Calculated properties

formula, symmetry, system, method, remark, v_F (Fermi-surface average) [×10⁵ m/s]
orthorhombic NbNiB2, Pnma, "relaxed using the r2SCAN functional, b the shortest axis and c the longest", PBEsol, -, 3.79
A15 V3Sb, -, geometry optimized at the r²SCAN level, r2SCAN, -, 2.28
CaCdGe, P-62m, r2SCAN structure, HSE06, "its Fermi surface is small, so slight doping could change this greatly; this method found a gap on its coarse mesh, which may be false", 5.21
Lu3Ge4, Cmcm, "r2SCAN structure, axes a < b < c", r2SCAN with spin–orbit coupling, -, 6.16
stannite Cu2ZnGeTe4, -, geometry optimized at the r²SCAN level, r2SCAN, "without dispersion, so weakly bound layers or chains may lie too far apart; its Fermi surface is small, so slight doping could change this greatly; it has a gap, or nearly one, in some functional, so may be no metal", 3.11
SrPt2, Fd-3m, r2SCAN structure, r2SCAN with spin–orbit coupling, -, 4.65
tetragonal ReGa3, P4_2/mnm, geometry optimized at the r²SCAN level, PBEsol, -, 2.26
Pd5InAs, P4/mmm, r2SCAN structure, PBEsol, -, 6.90
La10Si8O3, P6/mmm, r2SCAN structure, HSE06, -, 3.40
tetragonal LaCu2Ge2, I4/mmm, geometry optimized at the r²SCAN level, r2SCAN with spin–orbit coupling, -, 8.00
hexagonal Mg3Ir, P6_3/mmc, geometry optimized at the r²SCAN level, PBEsol, -, 7.19
HfOsSi, Ima2, "r2SCAN structure, axes c < a < b", r2SCAN, -, 4.21
TaReSi, Ima2, "r2SCAN structure, axes c < a < b", LAK, -, 3.56
tetragonal SrOs2P2, I4/mmm, geometry optimized at the r²SCAN level, r2SCAN, -, 5.55